DFT results

Task: estimate the PBEsol result for GaAu2Y3 (P4/mmm, no. 123) (+1.5% uniaxial strain parallel to [100]).
Answer: lowest optical phonon at the zone centre (negative if imaginary) 46.62 cm⁻¹

Task: estimate the rVV10 result for ordered ZrS0.5Se1.5 (Pm, no. 6).
Answer: lowest optical phonon at the zone centre (negative if imaginary) 63.59 cm⁻¹

Task: estimate the PET-MAD-S 1.6 (machine-learned potential) result for Ti4Si3Pt (Cmmm, no. 65).
Answer: lowest optical phonon at the zone centre (negative if imaginary) 121.1 cm⁻¹

Task: estimate the MACE-MPA-0 (machine-learned potential) result for GaNi (Cmcm, no. 63).
Answer: lowest optical phonon at the zone centre (negative if imaginary) 53.12 cm⁻¹

Task: estimate the LDA result for gray As.
Answer: lowest optical phonon at the zone centre (negative if imaginary) 159.8 cm⁻¹

Task: estimate the PET-OMat-S (machine-learned potential) result for Si3GeSn2 (P3m1, no. 156).
Answer: lowest optical phonon at the zone centre (negative if imaginary) 49.80 cm⁻¹

Q: What does PBEsol give for Zn2CuMg (I4/mmm, no. 139)?
A: The lowest optical phonon at the zone centre (negative if imaginary) is 117.8 cm⁻¹.

Task: estimate the HSE06 result for HfNi (P21/m, no. 11).
Answer: lowest optical phonon at the zone centre (negative if imaginary) 92.47 cm⁻¹

Task: estimate the r²SCAN result for GaZnRhIr (F-43m, no. 216) (-1.5% (110) biaxial strain).
Answer: lowest optical phonon at the zone centre (negative if imaginary) 163.6 cm⁻¹

Task: estimate the r²SCAN result for ordered In0.25Al0.75P (Amm2, no. 38).
Answer: lowest optical phonon at the zone centre (negative if imaginary) 73.65 cm⁻¹, mean lattice thermal conductivity at 300 K 37.58 W/(m K) and mean lattice thermal conductivity at 300 K with a single isotope of each element 37.67 W/(m K)

Q: What does HSE06 give for CV2 (P-3m1, no. 164)?
A: The lowest optical phonon at the zone centre (negative if imaginary) is 201.5 cm⁻¹.

Q: What does r²SCAN give for Na3MnH6 (R-3) (-3.6% biaxial strain in the (11-20) plane)?
A: The lowest optical phonon at the zone centre (negative if imaginary) is 110.0 cm⁻¹.